Simulation summary

InSbSe3 (space group P21/m), (20-1) surface
functional: r²SCAN+rVV10
surface energy σ: 0.35 J m⁻²

diphosphorus pentaselenide (space group P2₁/c), (110) surface plane
functional: r²SCAN+rVV10
surface energy σ: 0.17 J m⁻²

Sc3Fe7B2 (space group R-3m), (01-15) surface
functional: r2SCAN
surface energy σ: 2.31 J m⁻²

CaGdPt₄ (space group F4̄3m), (331) surface plane
functional: r2SCAN
surface energy σ: 1.51 J m⁻²

Cu₈Ge (space group I4/mmm), (411) surface plane
functional: r2SCAN
surface energy σ: 1.49 J m⁻²

Mn₄RuAl₅ (space group P4/m), (121) surface plane
functional: r2SCAN
surface energy σ: 1.53 J m⁻²

ThCo2Ga3 (space group P6/mmm), (10-10) surface
functional: r2SCAN
surface energy σ: 1.44 J m⁻²

Ti7Ni6 (space group R-3m), (01-12) surface
functional: r2SCAN
surface energy σ: 2.27 J m⁻²

Fe5Ga2Si (space group I4/mmm), (100) surface
functional: r2SCAN
surface energy σ: 1.73 J m⁻²

Hf₄ZnN₂ (space group Cmcm), (023) surface plane
functional: r2SCAN
surface energy σ: 2.14 J m⁻²

Zr4NiCu (space group I422), (211) surface, no spin
functional: r2SCAN
surface energy σ: 1.78 J m⁻²

Sc₆CP₂ (space group P2₁/c), (011) surface plane
functional: r2SCAN
surface energy σ: 1.31 J m⁻²

Cu₂ZnSiTe₂Se₂ (space group Fmm2), (010) surface plane
functional: r²SCAN+rVV10
surface energy σ: 0.64 J m⁻²

AgCuCdSiTe₄ (space group I4̄), (103) surface plane
functional: r²SCAN+rVV10
surface energy σ: 0.47 J m⁻²

Na2Er2B2TeO10 (space group P21/c), (011) surface
functional: r2SCAN
surface energy σ: 0.99 J m⁻²

BaAgIn2Sn (space group I4mm), (110) surface
functional: r2SCAN
surface energy σ: 0.63 J m⁻²

Sr₁₄Nb₆O₂₉ (space group P1), (001) surface plane
functional: r2SCAN
remark: may be polar
surface energy σ: 0.81 J m⁻²

copper(I) tetracyanoborate (space group P4̄3m), (111) surface plane
functional: r²SCAN+rVV10
remark: may be polar
surface energy σ: 0.48 J m⁻²

Sc₂AlB₂ (space group P6̄m2), (101̄1) surface plane
functional: r2SCAN
surface energy σ: 1.53 J m⁻²

elpasolite K₂NaInF₆, (111) surface plane
functional: r2SCAN
remark: perhaps lowered by a distortion
surface energy σ: 0.48 J m⁻²

Nb₃AuZn (space group P2₁3), (221) surface plane
functional: r2SCAN
surface energy σ: 2.07 J m⁻²

NbIBr₂Cl (space group Immm), (101) surface plane
functional: r²SCAN+rVV10
surface energy σ: 0.23 J m⁻²

Cu₂SnTeS₂ (space group Imm2), (101) surface plane
functional: r2SCAN
remark: may be polar
surface energy σ: 0.25 J m⁻²

MnAl₃ (space group I4/mmm), (213) surface plane
functional: r2SCAN
surface energy σ: 1.21 J m⁻²